S-doped InAs (F-43m, 5.6×10²⁰ cm⁻³, 3.12% of As sites substituted), ordered neutral dopants, r2SCAN+rVV10 lattice parameters of the pristine host, spin-orbit coupling neglected / TASK on r2SCAN geometries (remark: not checked against measurements) / shift of the valence band maximum on doping, referenced to the host atomic cores: -0.074 eV / retained spectral weight at the valence band maximum (VBM): 97 % / S-projected weight of the valence-band edge: 1.1 % / ΔE_C on doping (host-core aligned): -0.107 eV / band-unfolding weight of the CBM state: 98 % / CBM weight on S: 1.6 %
C-doped SiGe (F-43m, 2.2×10²⁰ cm⁻³, 0.926% of Ge sites substituted), chemically ordered alloy, periodic neutral impurities, r2SCAN lattice of the undoped host, spin-orbit coupling neglected / DFT (r2SCAN) (remark: not checked against measurements) / shift of the valence band maximum on doping, referenced to the host atomic cores: -0.006 eV / retained spectral weight at the valence band maximum (VBM): 98 % / C-projected weight of the valence-band edge: 0.4 % / ΔE_C on doping (host-core aligned): -0.008 eV / band-unfolding weight of the CBM state: 98 % / CBM weight on C: 0.3 %
ZnO (P63mc) with Mo on 2.78% of the Zn sites (1.2×10²¹ cm⁻³), periodic array of neutral dopants, at the undoped r2SCAN lattice, site symmetry 3m, no spin-orbit coupling / DFT (r2SCAN) (remark: not checked against measurements) / shift of the valence band maximum on doping, referenced to the host atomic cores: -0.007 eV / retained spectral weight at the valence band maximum (VBM): 80 % / Mo-projected weight of the valence-band edge: 0.2 % / VB edge exchange splitting (minority spin minus majority spin): 0.003 eV / ΔE_C on doping (host-core aligned): -0.055 eV / band-unfolding weight of the CBM state: 98 %
Si3Ge (P-4m2) doped with tellurium to 7.5×10²⁰ cm⁻³ (2.08% of the silicon sites), ordered alloy, periodic array of neutral dopants, site beside 2 Si and 2 Ge, at the undoped r2SCAN lattice, site symmetry mm2, no spin-orbit coupling / LAK on r2SCAN geometries (remark: not checked against measurements; another form is close in energy, and other methods may prefer it) / shift of the valence band maximum on doping, referenced to the host atomic cores: -0.086 eV / retained spectral weight at the valence band maximum (VBM): 98 % / Te-projected weight of the valence-band edge: 2.6 % / ΔE_C on doping (host-core aligned): -0.102 eV / band-unfolding weight of the CBM state: 97 % / CBM weight on Te: 5.2 %
O-doped InAs (F-43m, 2.8×10²⁰ cm⁻³, 1.56% of As sites substituted), ordered neutral dopants, r2SCAN+rVV10 lattice parameters of the pristine host, spin-orbit coupling neglected / LAK on r2SCAN geometries (remark: not checked against measurements; its carriers are neither clearly free nor bound) / shift of the valence band maximum on doping, referenced to the host atomic cores: -0.025 eV / retained spectral weight at the valence band maximum (VBM): 96 % / O-projected weight of the valence-band edge: 0.4 %
Ge (Fd-3m) doped with 1.56 at.% substitutional Ga (6.8×10²⁰ cm⁻³), neutral dopants in a periodic supercell, undoped r2SCAN lattice parameters, without SOC, CBM taken at L / TASK on r2SCAN geometries (remark: not checked against measurements) / shift of the valence band maximum on doping, referenced to the host atomic cores: 0.093 eV / retained spectral weight at the valence band maximum (VBM): 98 % / Ga-projected weight of the valence-band edge: 2.2 % / ΔE_C on doping (host-core aligned): 0.065 eV / band-unfolding weight of the CBM state: 98 % / CBM weight on Ga: 1.0 %
C-doped GaAs (F-43m, 8.1×10²⁰ cm⁻³, 3.7% of As sites substituted), neutral dopants on a regular lattice, r2SCAN cell of the dopant-free crystal, SOC off / DFT (r2SCAN) (remark: not checked against measurements) / shift of the valence band maximum on doping, referenced to the host atomic cores: 0.029 eV / retained spectral weight at the valence band maximum (VBM): 98 % / C-projected weight of the valence-band edge: 1.9 % / ΔE_C on doping (host-core aligned): -0.202 eV / band-unfolding weight of the CBM state: 79 % / CBM weight on C: 5.7 %
2H-MoS2 (P63/mmc) containing 2.3×10²¹ cm⁻³ substitutional Br_S defects (6.25% of S sites), ordered uncharged dopants in a bulk layered crystal, r2SCAN+rVV10-optimized lattice of the undoped material, spin-orbit effects ignored / TASK on r2SCAN+rVV10 geometries (remark: not checked against measurements; its carriers are neither clearly free nor bound) / shift of the valence band maximum on doping, referenced to the host atomic cores: -0.036 eV / retained spectral weight at the valence band maximum (VBM): 97 % / Br-projected weight of the valence-band edge: 0.4 % / VB edge exchange splitting (minority spin minus majority spin): 0.048 eV
Ge (Fd-3m) doped with 1.56 at.% substitutional As (6.8×10²⁰ cm⁻³), neutral dopants in a periodic supercell, undoped r2SCAN lattice parameters, without SOC, CBM taken at L / TASK on r2SCAN geometries (remark: not checked against measurements) / shift of the valence band maximum on doping, referenced to the host atomic cores: -0.066 eV / retained spectral weight at the valence band maximum (VBM): 99 % / As-projected weight of the valence-band edge: 1.3 % / ΔE_C on doping (host-core aligned): -0.093 eV / band-unfolding weight of the CBM state: 97 % / CBM weight on As: 1.9 %
2H-WS2 (P63/mmc) with Cl on 2.08% of the S sites (7.7×10²⁰ cm⁻³), bulk layered crystal, periodic array of neutral dopants, at the undoped r2SCAN+rVV10 lattice, no spin-orbit coupling / LAK on r2SCAN+rVV10 geometries (remark: not checked against measurements; its carriers are neither clearly free nor bound) / shift of the valence band maximum on doping, referenced to the host atomic cores: -0.032 eV / retained spectral weight at the valence band maximum (VBM): 99 % / Cl-projected weight of the valence-band edge: 0.2 % / VB edge exchange splitting (minority spin minus majority spin): 0.031 eV / ΔE_C on doping (host-core aligned): -0.074 eV / band-unfolding weight of the CBM state: 88 %
Sn-doped SiGe (F-43m, 3.7×10²⁰ cm⁻³, 1.56% of Si sites substituted), chemically ordered alloy, periodic neutral impurities, r2SCAN lattice of the undoped host, spin-orbit coupling neglected / TASK on r2SCAN geometries (remark: not checked against measurements) / shift of the valence band maximum on doping, referenced to the host atomic cores: 0.019 eV / retained spectral weight at the valence band maximum (VBM): 99 % / Sn-projected weight of the valence-band edge: 1.8 % / ΔE_C on doping (host-core aligned): 0.000 eV / band-unfolding weight of the CBM state: 98 % / CBM weight on Sn: 0.8 %
P6_3mc ZnO with a substitutional Hf_Zn concentration of 5.9×10²⁰ cm⁻³ (1.39% of Zn sites), neutral dopants on a regular lattice, r2SCAN cell of the dopant-free crystal, SOC off / DFT (r2SCAN) (remark: not checked against measurements) / shift of the valence band maximum on doping, referenced to the host atomic cores: -0.011 eV / retained spectral weight at the valence band maximum (VBM): 92 % / Hf-projected weight of the valence-band edge: 0.0 % / ΔE_C on doping (host-core aligned): -0.039 eV / band-unfolding weight of the CBM state: 99 % / CBM weight on Hf: 0.8 %